Relaxed structures from a DFT study of Zn on Sn's site beside a vacancy of S in free-standing monolayer 1T-SnS2

They can include metastable forms and reference structures, such as a clean host or a free molecule. Learned potentials proposed many of the starting structures, and made any amorphous part.

A slab (S71Sn35Zn, charge +2), relaxed in r2SCAN+rVV10:
107
Lattice="21.931 0 0 -10.9655 18.9928 0 0 0 19" pbc="T T F"
S 19.916 1.148 7.644
S 18.164 4.339 7.802
S 7.24 16.836 7.769
S 11.041 16.835 7.788
S 16.343 1.079 7.855
S 14.568 4.25 7.943
S 5.438 13.663 7.925
S 9.141 13.684 7.895
S 12.847 13.68 7.914
S 3.583 16.861 7.92
S 12.727 1.062 7.991
S 10.939 4.227 8.042
S 9.129 7.382 8.039
S 12.78 7.405 7.993
S 16.438 7.431 7.987
S 7.296 10.519 7.994
S 10.97 10.552 7.974
S 14.636 10.577 8.017
S 1.785 13.681 8.022
S 9.087 1.055 8.138
S -1.779 7.345 8.052
S 5.466 7.339 8.112
S 0.003 10.51 8.081
S 3.625 10.484 8.056
S -3.648 10.559 8.062
S -1.848 13.725 8.099
S -5.484 13.784 8.108
S -0.061 16.876 8.068
S 7.309 4.206 8.151
S 1.838 7.275 8.173
S -3.703 16.925 8.223
S 0.184 3.966 8.275
S 3.671 4.13 8.269
S -7.326 17.153 8.335
S 5.402 1.039 8.377
Zn 10.42 18.793 8.754
Sn 19.885 3.189 9.101
Sn 7.239 18.959 9.211
Sn 16.386 3.164 9.35
Sn 12.746 15.745 9.269
Sn 5.457 15.813 9.33
Sn 9.098 15.844 9.26
Sn 14.608 6.348 9.441
Sn 18.242 6.359 9.44
Sn 7.294 12.67 9.398
Sn 10.947 12.669 9.404
Sn 3.624 18.977 9.385
Sn 12.797 3.173 9.465
Sn 10.982 6.354 9.496
Sn -1.828 9.485 9.533
Sn 5.492 9.515 9.519
Sn 9.147 9.523 9.47
Sn 12.792 9.512 9.461
Sn 16.438 9.506 9.496
Sn 0.001 12.646 9.54
Sn -7.309 12.657 9.502
Sn 3.644 12.65 9.465
Sn 1.822 15.811 9.466
Sn 0.025 18.986 9.532
Sn 9.2 3.185 9.586
Sn -0.026 6.304 9.61
Sn 7.356 6.374 9.568
Sn 1.819 9.486 9.575
Sn -3.644 12.648 9.558
Sn -1.809 15.807 9.603
Sn 7.41 0.001 9.718
Sn 5.619 3.221 9.732
Sn 3.703 6.377 9.666
Sn -5.461 15.795 9.676
Sn 2.05 3.284 9.915
Sn -7.028 18.973 10.115
S 0.739 1.127 10.19
S 9.106 17.975 10.593
S 18.336 2.089 10.721
S 7.316 14.804 10.79
S 10.963 14.876 10.804
S 5.491 17.944 10.775
S 14.657 2.1 10.876
S -1.878 5.121 10.854
S 16.45 5.239 10.865
S 12.818 5.286 10.934
S 14.612 8.445 10.936
S 10.975 8.478 10.942
S 5.496 11.638 10.929
S 9.14 11.667 10.895
S 12.762 11.65 10.916
S 3.684 14.781 10.887
S 1.869 17.929 10.933
S 11.032 2.114 10.998
S 9.18 5.311 11.018
S -3.664 8.411 10.961
S -0.02 8.413 11.038
S 7.338 8.498 10.987
S -5.503 11.614 10.99
S -1.822 11.58 11.012
S 1.84 11.608 10.995
S -7.424 14.839 10.964
S 0.038 14.755 11.007
S 5.545 5.354 11.119
S 3.668 8.477 11.061
S -3.634 14.728 11.083
S -1.738 17.919 11.094
S 7.425 2.13 11.152
S 1.806 5.32 11.232
S -9.245 18.616 11.211
S 3.866 2.231 11.334
S -5.299 17.838 11.356

A slab (S71Sn35Zn, charge +2), relaxed in r2SCAN+rVV10:
107
Lattice="21.931 0 0 -10.9655 18.9928 0 0 0 19" pbc="T T F"
S 19.839 1.149 7.619
S 18.134 4.346 7.827
S 10.987 16.75 7.768
S 16.316 1.073 7.93
S 7.226 16.824 7.855
S 14.553 4.25 8.021
S 16.421 7.433 8.043
S 5.443 13.66 8.032
S 9.122 13.663 7.987
S 12.838 13.68 7.978
S 3.59 16.859 8.022
S 12.731 1.062 8.086
S 10.938 4.227 8.136
S -1.787 7.35 8.077
S 9.13 7.383 8.133
S 12.771 7.406 8.079
S 0.011 10.509 8.129
S 3.636 10.486 8.133
S 7.296 10.517 8.094
S -3.651 10.554 8.105
S 10.965 10.551 8.065
S 14.624 10.575 8.082
S -1.834 13.72 8.148
S 1.8 13.682 8.104
S -5.477 13.766 8.142
S -0.041 16.877 8.146
S 9.107 1.059 8.216
S 7.311 4.203 8.234
S 1.843 7.275 8.207
S 5.476 7.34 8.183
S 0.174 3.964 8.257
S 3.688 4.133 8.301
S -3.677 16.923 8.263
S -7.282 17.124 8.317
S 5.443 1.047 8.409
Zn 10.325 18.743 8.658
Sn 19.875 3.187 9.08
Sn 9.101 15.837 9.334
Sn 12.746 15.791 9.295
Sn 7.225 18.961 9.268
S 1.225 0.869 9.449
Sn 16.379 3.167 9.41
Sn 5.457 15.809 9.435
Sn 14.604 6.352 9.517
Sn 18.237 6.362 9.472
Sn 12.791 9.517 9.544
Sn 7.297 12.665 9.507
Sn 10.953 12.678 9.485
Sn 3.623 18.977 9.486
Sn 12.793 3.174 9.56
Sn -0.031 6.309 9.626
Sn 10.98 6.355 9.589
Sn -1.829 9.484 9.57
Sn 1.819 9.48 9.627
Sn 5.492 9.507 9.605
Sn 9.148 9.523 9.568
Sn 16.434 9.511 9.552
Sn -3.642 12.643 9.598
Sn 0.003 12.641 9.597
Sn 3.646 12.645 9.558
Sn -7.313 12.668 9.554
Sn 1.826 15.806 9.558
Sn 0.031 18.983 9.619
Sn 9.196 3.183 9.674
Sn 3.7 6.364 9.707
Sn 7.353 6.366 9.651
Sn -5.451 15.783 9.692
Sn -1.803 15.801 9.655
Sn 5.608 3.206 9.803
Sn -3.54 18.986 9.775
Sn 2.031 3.267 9.889
Sn -6.992 18.94 10.101
S 9.162 18.029 10.601
S 18.361 2.101 10.748
S -1.872 5.109 10.856
S 16.462 5.242 10.92
S 7.328 14.818 10.889
S 10.981 14.902 10.861
S 5.51 17.953 10.866
S 14.668 2.108 10.962
S 12.822 5.289 11.023
S -3.659 8.406 11.002
S 14.62 8.449 11.009
S 10.979 8.478 11.035
S -5.5 11.62 11.038
S 5.491 11.627 11.027
S 9.15 11.669 10.993
S 12.771 11.66 10.991
S 3.682 14.777 10.987
S -7.419 14.859 10.993
S 1.873 17.926 11.029
S -9.283 18.528 10.979
S 11.027 2.111 11.091
S 9.174 5.307 11.109
S -0.025 8.399 11.074
S 3.651 8.453 11.121
S 7.331 8.486 11.077
S -1.824 11.571 11.057
S 1.832 11.593 11.063
S -3.634 14.72 11.12
S 0.031 14.745 11.075
S 7.407 2.116 11.226
S 1.777 5.284 11.244
S 5.52 5.336 11.184
S -1.732 17.909 11.162
S 3.796 2.185 11.357
S -5.277 17.822 11.381

A slab (S71Sn35Zn, charge +2), relaxed in r2SCAN+rVV10:
107
Lattice="21.931 0 0 -10.9655 18.9928 0 0 0 19" pbc="T T F"
S 10.965 16.799 7.912
S 3.753 4.267 7.967
S 18.175 4.267 7.978
S 9.113 13.662 8.013
S 12.818 13.662 8.013
S -7.294 16.91 8.05
S 9.132 1.046 8.124
S 12.802 1.047 8.129
S 5.454 1.057 8.104
S 16.477 1.059 8.114
S -0.002 4.166 8.122
S 7.33 4.212 8.088
S 10.968 4.207 8.106
S 14.603 4.213 8.099
S -1.827 7.38 8.118
S 1.823 7.38 8.113
S 5.49 7.4 8.083
S 9.141 7.376 8.082
S 12.793 7.375 8.088
S 16.441 7.399 8.095
S 7.297 10.537 8.084
S 10.967 10.52 8.059
S 14.635 10.535 8.09
S -3.648 10.552 8.139
S -0.001 10.552 8.149
S 3.647 10.553 8.134
S -5.474 13.713 8.111
S 5.474 13.715 8.111
S -3.656 16.886 8.126
S 0.001 16.878 8.147
S 3.656 16.887 8.132
S 7.293 16.912 8.053
S 1.691 1.046 8.213
S 20.238 1.047 8.216
S -1.826 13.714 8.15
S 1.825 13.716 8.15
Sn 2.021 3.254 9.346
Zn 10.966 18.723 9.3
Sn 19.91 3.253 9.352
Sn 9.177 15.807 9.398
Sn 12.754 15.807 9.397
Sn 7.326 6.337 9.549
Sn 3.686 6.374 9.545
Sn 9.141 9.493 9.543
Sn 12.79 9.493 9.547
Sn 10.966 12.644 9.489
Sn 7.327 12.653 9.539
Sn 14.604 12.653 9.541
Sn 5.534 3.161 9.554
Sn 9.151 3.161 9.579
Sn 12.781 3.161 9.586
Sn 16.397 3.161 9.568
Sn 0 6.348 9.578
Sn 10.966 6.329 9.56
Sn 14.605 6.337 9.561
Sn 18.246 6.374 9.556
Sn -1.829 9.508 9.611
Sn 1.829 9.508 9.607
Sn 5.496 9.509 9.576
Sn 16.435 9.509 9.585
Sn -3.662 12.665 9.615
Sn 0 12.665 9.634
Sn 3.661 12.665 9.613
Sn -5.499 15.827 9.559
Sn -1.831 15.825 9.611
Sn 1.831 15.825 9.613
Sn 5.499 15.827 9.563
Sn -7.341 18.968 9.572
Sn -3.661 18.982 9.588
Sn 0 18.983 9.602
Sn 3.661 18.982 9.597
Sn 7.341 18.969 9.577
S 10.966 14.762 10.918
S -9.269 17.955 10.899
S 9.271 17.955 10.9
S 3.595 2.14 10.983
S 7.296 2.105 11.047
S 18.338 2.138 10.991
S -1.818 5.183 10.978
S 1.822 5.184 10.972
S 5.468 5.266 11.002
S 9.132 5.272 11.033
S 12.795 5.273 11.04
S 16.463 5.266 11.015
S 7.316 8.432 11.026
S 10.964 8.438 11.021
S 14.613 8.434 11.035
S 5.511 11.616 11.049
S 9.153 11.608 10.997
S 12.777 11.609 10.999
S -7.376 14.82 10.981
S 7.376 14.818 10.982
S -5.525 17.939 11.049
S 10.963 2.105 11.059
S 14.633 2.104 11.057
S -3.657 8.425 11.061
S 0.001 8.413 11.068
S 3.658 8.423 11.052
S -5.511 11.618 11.053
S -1.834 11.601 11.087
S 1.835 11.6 11.085
S -3.683 14.784 11.064
S -0.001 14.777 11.088
S 3.683 14.782 11.066
S -1.842 17.94 11.073
S 1.84 17.939 11.077
S 5.526 17.938 11.056

A slab (S71Sn35Zn), relaxed in r2SCAN+rVV10:
107
Lattice="21.931 0 0 -10.9655 18.9928 0 0 0 19" pbc="T T F"
S 3.793 4.292 7.939
S 18.134 4.295 7.932
S 0 4.189 8.014
S 10.966 16.78 8.042
S 5.466 1.045 8.127
S 9.133 1.049 8.138
S 12.79 1.05 8.132
S 16.459 1.046 8.115
S 7.341 4.219 8.109
S 10.962 4.219 8.13
S 14.584 4.22 8.103
S -1.843 7.389 8.061
S 1.84 7.388 8.061
S 5.51 7.411 8.087
S 9.146 7.391 8.12
S 12.781 7.392 8.12
S 16.417 7.413 8.087
S -3.661 10.55 8.12
S -0.003 10.546 8.11
S 3.656 10.548 8.116
S 7.312 10.553 8.122
S 10.964 10.552 8.128
S 14.616 10.555 8.127
S -5.482 13.713 8.127
S -1.829 13.71 8.13
S 1.822 13.709 8.126
S 5.477 13.712 8.118
S 9.127 13.702 8.124
S 12.803 13.703 8.129
S -7.307 16.886 8.102
S -3.656 16.874 8.129
S -0.004 16.874 8.133
S 3.649 16.873 8.119
S 7.304 16.885 8.091
S 1.725 1.056 8.186
S 20.202 1.055 8.174
Sn 2.027 3.222 9.242
Sn 19.901 3.221 9.231
Zn 10.963 18.706 9.42
Sn 16.394 3.144 9.547
Sn -0.002 6.321 9.484
Sn 3.686 6.355 9.513
Sn 18.241 6.355 9.51
Sn 5.533 3.144 9.557
Sn 9.148 3.157 9.598
Sn 12.779 3.157 9.594
Sn 7.326 6.336 9.571
Sn 10.964 6.334 9.595
Sn 14.602 6.336 9.569
Sn -1.831 9.498 9.566
Sn 1.827 9.498 9.565
Sn 5.494 9.509 9.579
Sn 9.141 9.509 9.592
Sn 12.786 9.509 9.595
Sn 16.432 9.509 9.583
Sn -3.665 12.668 9.593
Sn -0.002 12.663 9.593
Sn 3.66 12.668 9.587
Sn 7.321 12.676 9.588
Sn 10.963 12.681 9.592
Sn 14.606 12.676 9.596
Sn -5.508 15.835 9.588
Sn -1.836 15.824 9.6
Sn 1.831 15.823 9.594
Sn 5.503 15.835 9.576
Sn 9.168 15.862 9.568
Sn 12.76 15.862 9.575
Sn -7.385 18.972 9.601
Sn -3.673 18.978 9.593
Sn -0.002 18.98 9.598
Sn 3.668 18.977 9.583
Sn 7.38 18.973 9.587
S -1.807 5.151 10.884
S 1.802 5.154 10.889
S 3.606 2.18 10.969
S 18.321 2.179 10.957
S 5.464 5.27 10.998
S 16.464 5.267 10.992
S -3.641 8.403 11.024
S -0.002 8.384 11.004
S 3.638 8.405 11.023
S 7.303 8.431 11.047
S 14.624 8.43 11.049
S -1.827 11.586 11.05
S 1.824 11.587 11.047
S -7.321 14.779 11.047
S 3.66 14.773 11.05
S 7.315 14.78 11.037
S -9.191 17.961 11
S 5.491 17.952 11.04
S 9.184 17.963 10.991
S 7.307 2.112 11.061
S 10.965 2.105 11.068
S 14.622 2.111 11.052
S 9.131 5.275 11.056
S 12.797 5.273 11.054
S 10.963 8.436 11.059
S -5.481 11.596 11.058
S 5.477 11.598 11.052
S 9.135 11.6 11.061
S 12.789 11.599 11.064
S -3.663 14.772 11.059
S -0.001 14.765 11.061
S 10.961 14.763 11.06
S -1.832 17.936 11.063
S 1.831 17.936 11.058
S -5.495 17.952 11.053

A slab (S71Sn35Zn, charge +2), relaxed in HSE06:
107
Lattice="21.9573 0 0 -10.9787 19.0156 0 0 0 19" pbc="T T F"
S 19.933 1.154 7.648
S 18.173 4.347 7.805
S 11.052 16.835 7.782
S 7.246 16.855 7.78
S 16.365 1.079 7.872
S 5.447 13.68 7.936
S 9.153 13.697 7.904
S 12.864 13.666 7.9
S 3.59 16.88 7.934
S 12.746 1.06 8.004
S 14.583 4.25 7.957
S 9.141 7.386 8.043
S 12.795 7.407 8.003
S 16.454 7.433 7.995
S 7.307 10.533 8
S 10.982 10.555 7.98
S 14.653 10.577 8.019
S 1.79 13.698 8.026
S 9.097 1.05 8.147
S 10.952 4.226 8.05
S 5.473 7.349 8.109
S -1.786 7.355 8.054
S 0.003 10.521 8.078
S 3.63 10.498 8.056
S -3.654 10.568 8.061
S -1.85 13.741 8.097
S -5.49 13.796 8.108
S -0.061 16.895 8.075
S 7.312 4.202 8.156
S 1.836 7.279 8.174
S -3.718 16.945 8.234
S 0.176 3.974 8.292
S 3.668 4.13 8.278
S 5.395 1.027 8.406
S -7.351 17.18 8.377
Zn 10.453 18.82 8.746
Sn 19.899 3.202 9.08
Sn 12.764 15.727 9.227
Sn 9.11 15.862 9.25
Sn 7.253 18.981 9.208
Sn 5.465 15.83 9.328
Sn 16.403 3.165 9.35
Sn 14.624 6.351 9.439
Sn 18.262 6.369 9.432
Sn 7.303 12.683 9.392
Sn 10.959 12.672 9.394
Sn 3.631 18.997 9.385
Sn 12.81 3.173 9.464
Sn 10.994 6.356 9.489
Sn -1.831 9.496 9.515
Sn 5.498 9.526 9.503
Sn 9.156 9.529 9.461
Sn 12.807 9.516 9.453
Sn 16.458 9.511 9.486
Sn -7.31 12.657 9.487
Sn -3.647 12.658 9.539
Sn 0.001 12.659 9.522
Sn 3.649 12.664 9.455
Sn 1.825 15.827 9.459
Sn 0.026 19.005 9.524
Sn 9.209 3.184 9.576
Sn -0.031 6.314 9.599
Sn 3.708 6.387 9.648
Sn 7.362 6.379 9.552
Sn 1.821 9.497 9.557
Sn -1.812 15.822 9.589
Sn 5.624 3.223 9.73
Sn -5.47 15.804 9.672
Sn -3.558 19.014 9.717
Sn 2.056 3.3 9.926
S 0.756 1.16 10.207
Sn -7.029 19 10.156
S 9.117 17.989 10.574
S 18.362 2.1 10.697
S -1.887 5.137 10.827
S 16.47 5.245 10.845
S 7.329 14.818 10.769
S 10.993 14.889 10.769
S 5.501 17.964 10.758
S 14.672 2.101 10.861
S 12.829 5.289 10.915
S -3.668 8.424 10.934
S 10.986 8.483 10.918
S 14.63 8.453 10.914
S 5.501 11.647 10.903
S 9.153 11.675 10.872
S 12.779 11.658 10.887
S -7.43 14.831 10.928
S 3.687 14.796 10.866
S 1.87 17.947 10.913
S 11.04 2.112 10.976
S 9.186 5.314 10.99
S -0.02 8.426 11.006
S 3.671 8.487 11.027
S 7.344 8.504 10.957
S -5.505 11.62 10.96
S -1.823 11.593 10.978
S 1.841 11.619 10.963
S 0.035 14.769 10.978
S 7.435 2.129 11.131
S 5.55 5.366 11.088
S -3.636 14.739 11.054
S -1.74 17.934 11.07
S 1.807 5.339 11.214
S 3.881 2.255 11.33
S -9.237 18.705 11.252
S -5.296 17.848 11.352

A slab (S71Sn35Zn, charge +2), relaxed in HSE06:
107
Lattice="21.9573 0 0 -10.9787 19.0156 0 0 0 19" pbc="T T F"
S 19.948 1.149 7.646
S 16.373 1.076 7.847
S 18.182 4.342 7.792
S 11.059 16.839 7.784
S 7.255 16.853 7.758
S 14.588 4.245 7.93
S 5.45 13.675 7.904
S 9.16 13.695 7.883
S 12.869 13.665 7.891
S 3.592 16.876 7.9
S 12.745 1.054 7.973
S 10.95 4.22 8.024
S -1.782 7.348 8.045
S 9.14 7.379 8.018
S 12.798 7.403 7.976
S 16.46 7.429 7.977
S 3.63 10.49 8.032
S 7.309 10.527 7.972
S -3.652 10.564 8.048
S 10.986 10.552 7.956
S 14.657 10.576 8.004
S 1.789 13.692 7.997
S -0.064 16.889 8.05
S 9.091 1.044 8.131
S 7.307 4.194 8.145
S 5.471 7.34 8.094
S 0.003 10.514 8.061
S -1.852 13.736 8.082
S -5.488 13.794 8.104
S 1.837 7.271 8.167
S -3.721 16.94 8.229
S 0.181 3.971 8.299
S 3.666 4.123 8.282
S 5.39 1.021 8.409
S -7.347 17.174 8.384
Zn 10.46 18.818 8.761
Sn 19.901 3.197 9.078
Sn 12.767 15.719 9.227
Sn 9.114 15.859 9.234
Sn 7.257 18.977 9.19
Sn 16.405 3.16 9.328
Sn 5.468 15.826 9.296
Sn 12.812 3.168 9.433
Sn 14.626 6.346 9.412
Sn 18.264 6.364 9.42
Sn 9.158 9.524 9.433
Sn 12.809 9.51 9.429
Sn 3.651 12.66 9.423
Sn 7.305 12.679 9.362
Sn 10.961 12.667 9.377
Sn 1.827 15.823 9.427
Sn 3.633 18.992 9.351
Sn 7.364 6.374 9.534
Sn 10.995 6.351 9.46
Sn -1.829 9.492 9.502
Sn 1.822 9.493 9.539
Sn 5.501 9.522 9.478
Sn 16.46 9.506 9.47
Sn -3.646 12.654 9.529
Sn 0.003 12.655 9.5
Sn 14.65 12.652 9.48
Sn 0.027 19 9.498
Sn 9.21 3.179 9.557
Sn -0.031 6.309 9.596
Sn 3.711 6.384 9.643
Sn -1.811 15.818 9.574
Sn 5.626 3.218 9.731
Sn -5.469 15.8 9.674
Sn -3.558 19.008 9.712
Sn 2.06 3.299 9.939
S 0.76 1.16 10.222
Sn -7.029 18.996 10.166
S 9.11 17.98 10.569
S 18.357 2.095 10.685
S 7.327 14.811 10.743
S 5.498 17.958 10.729
S 14.67 2.094 10.831
S -1.89 5.135 10.823
S 16.467 5.24 10.824
S 9.151 11.667 10.846
S 3.69 14.792 10.832
S 10.991 14.877 10.76
S 12.83 5.283 10.885
S -3.668 8.419 10.921
S 14.629 8.445 10.892
S 7.347 8.502 10.933
S 10.987 8.476 10.89
S -5.502 11.611 10.95
S 1.846 11.618 10.939
S 5.503 11.645 10.874
S 12.778 11.648 10.87
S -7.429 14.819 10.928
S 1.874 17.942 10.881
S 11.046 2.107 10.95
S 9.191 5.31 10.968
S -0.018 8.427 10.995
S 3.675 8.49 11.012
S -1.818 11.59 10.963
S -3.63 14.733 11.047
S 0.042 14.765 10.954
S 7.442 2.126 11.123
S 5.556 5.367 11.081
S -1.731 17.929 11.055
S 1.811 5.343 11.216
S 3.887 2.254 11.338
S -9.233 18.7 11.26
S -5.289 17.843 11.354

A slab (S71Sn35Zn, charge +1, net moment 1 μB), relaxed in HSE06:
107
Lattice="21.9573 0 0 -10.9787 19.0156 0 0 0 19" pbc="T T F"
S 3.793 4.294 7.947
S 18.167 4.292 7.95
S 10.978 16.781 7.942
S 5.481 1.058 8.117
S 16.477 1.058 8.118
S -0.001 4.172 8.074
S 7.353 4.226 8.115
S 10.979 4.222 8.142
S 14.605 4.226 8.116
S -1.836 7.39 8.094
S 1.836 7.391 8.093
S 5.515 7.418 8.1
S 9.158 7.393 8.125
S 12.799 7.393 8.125
S 16.444 7.417 8.101
S 10.979 10.545 8.11
S -3.66 10.562 8.136
S 0 10.561 8.137
S 3.66 10.563 8.135
S 7.318 10.556 8.119
S 14.639 10.557 8.12
S -5.484 13.73 8.123
S 5.484 13.73 8.122
S 9.132 13.685 8.067
S 12.825 13.687 8.069
S -7.308 16.919 8.072
S -3.658 16.903 8.141
S 3.658 16.904 8.141
S 7.307 16.92 8.072
S 1.742 1.062 8.165
S 9.149 1.053 8.151
S 12.809 1.053 8.151
S 20.222 1.058 8.179
S -1.827 13.732 8.151
S 1.827 13.732 8.151
S 0 16.9 8.159
Zn 10.989 18.771 9.23
Sn 2.044 3.254 9.264
Sn 19.915 3.254 9.27
Sn 9.184 15.839 9.447
Sn 5.55 3.161 9.546
Sn 16.407 3.161 9.547
Sn 0.001 6.343 9.519
Sn 3.696 6.38 9.519
Sn 18.262 6.379 9.521
Sn 10.979 12.673 9.534
Sn 12.772 15.842 9.452
Sn 9.164 3.166 9.596
Sn 12.793 3.166 9.595
Sn 7.338 6.348 9.566
Sn 10.979 6.341 9.59
Sn 14.619 6.347 9.566
Sn -1.831 9.517 9.577
Sn 1.832 9.518 9.577
Sn 5.504 9.524 9.576
Sn 9.153 9.513 9.575
Sn 12.804 9.513 9.575
Sn 16.453 9.524 9.577
Sn -3.665 12.683 9.591
Sn 0 12.681 9.603
Sn 3.665 12.683 9.59
Sn 7.331 12.68 9.558
Sn 14.626 12.681 9.56
Sn -5.507 15.846 9.563
Sn -1.834 15.843 9.607
Sn 1.834 15.843 9.607
Sn 5.506 15.846 9.563
Sn -7.35 19 9.551
Sn -3.665 19.005 9.587
Sn 0 19.007 9.606
Sn 3.664 19.005 9.588
Sn 7.347 19 9.554
S 3.601 2.163 10.934
S 18.354 2.162 10.937
S -1.817 5.171 10.899
S 1.818 5.172 10.896
S 10.977 14.795 10.949
S -9.268 18.007 10.885
S 9.267 18.006 10.885
S 7.308 2.111 11.038
S 14.649 2.111 11.039
S 5.468 5.273 10.979
S 9.141 5.281 11.037
S 12.816 5.281 11.037
S 16.49 5.273 10.98
S -3.651 8.427 11.016
S 0 8.407 11.008
S 3.651 8.427 11.015
S 7.316 8.446 11.026
S 14.642 8.445 11.026
S 10.979 8.452 11.032
S -5.5 11.626 11.03
S -1.832 11.609 11.042
S 1.832 11.609 11.042
S 5.5 11.627 11.029
S 9.155 11.626 11.011
S 12.801 11.626 11.012
S -7.366 14.828 10.977
S -3.681 14.796 11.038
S 3.68 14.796 11.038
S 7.366 14.828 10.975
S -5.531 17.971 11.02
S 5.529 17.969 11.022
S 10.978 2.109 11.056
S 0 14.788 11.058
S -1.843 17.96 11.054
S 1.842 17.96 11.054

A slab (S71Sn35Zn, charge +1, net moment 1 μB), relaxed in HSE06:
107
Lattice="21.9573 0 0 -10.9787 19.0156 0 0 0 19" pbc="T T F"
S 1.953 1.132 7.847
S 3.834 4.351 7.88
S 10.933 16.76 7.935
S -7.304 16.882 8.016
S 5.545 1.066 8.054
S 9.169 1.059 8.143
S -0.051 4.138 8.098
S 7.376 4.244 8.094
S 18.19 4.245 8.059
S -1.842 7.361 8.136
S 1.828 7.399 8.085
S 5.526 7.441 8.096
S 9.166 7.406 8.133
S 12.806 7.395 8.148
S 16.452 7.398 8.142
S -0.008 10.552 8.15
S 3.659 10.57 8.146
S 7.318 10.568 8.135
S 10.978 10.554 8.126
S 14.64 10.554 8.137
S -5.481 13.714 8.118
S 9.116 13.689 8.083
S 12.818 13.701 8.085
S -3.647 16.894 8.115
S 12.812 1.057 8.177
S 16.484 1.054 8.209
S 10.988 4.229 8.155
S 14.615 4.22 8.167
S -3.658 10.544 8.154
S -1.827 13.72 8.153
S 1.824 13.73 8.165
S 5.481 13.741 8.156
S 0.001 16.897 8.164
S 3.652 16.908 8.179
S 7.284 16.959 8.154
S 20.278 0.992 8.502
Zn -10.654 18.837 8.928
Sn 2.067 3.246 9.116
Sn 19.918 3.236 9.438
Sn -7.335 19.006 9.427
Sn 5.555 3.167 9.49
Sn 0.019 6.329 9.536
Sn 3.7 6.383 9.499
Sn 10.984 12.681 9.548
Sn -5.506 15.849 9.535
Sn 9.167 15.827 9.457
Sn 12.778 15.872 9.469
Sn 9.159 3.17 9.594
Sn 12.78 3.171 9.627
Sn 16.389 3.161 9.635
Sn 10.977 6.348 9.605
Sn 7.34 6.353 9.563
Sn 14.616 6.351 9.604
Sn 18.263 6.367 9.581
Sn -1.83 9.506 9.602
Sn 1.83 9.512 9.581
Sn 5.503 9.525 9.587
Sn 9.153 9.519 9.59
Sn 12.805 9.52 9.592
Sn 16.454 9.522 9.6
Sn -3.667 12.679 9.596
Sn -0.007 12.675 9.613
Sn 3.654 12.678 9.61
Sn 7.323 12.675 9.583
Sn 14.627 12.691 9.567
Sn -1.842 15.84 9.599
Sn 1.816 15.838 9.624
Sn 5.48 15.84 9.614
Sn -3.662 19.007 9.558
Sn -0.014 19.007 9.614
Sn 3.629 19.006 9.636
Sn 7.275 18.989 9.71
S -9.29 18.079 10.749
S 3.569 2.161 10.824
S 1.848 5.146 10.84
S 7.29 2.118 11.012
S -1.791 5.178 10.984
S 5.471 5.264 10.953
S 9.137 5.286 11.04
S 16.478 5.285 11.045
S 0.008 8.398 11.023
S 3.653 8.422 11.013
S 7.316 8.448 11.034
S 10.978 8.461 11.047
S -5.5 11.63 11.041
S 5.494 11.626 11.049
S 9.156 11.636 11.028
S 12.802 11.636 11.026
S -7.357 14.837 10.97
S -3.688 14.801 11.028
S 7.353 14.832 11.017
S 10.969 14.811 10.956
S -5.546 17.989 10.957
S -1.86 17.96 11.045
S 10.958 2.111 11.069
S 14.608 2.109 11.095
S 18.289 2.158 11.073
S 12.805 5.289 11.066
S -3.649 8.428 11.052
S 14.638 8.455 11.052
S -1.836 11.606 11.055
S 1.823 11.6 11.054
S -0.017 14.783 11.065
S 3.655 14.783 11.068
S 5.445 17.945 11.114
S 1.806 17.953 11.08
S 9.032 17.824 11.153
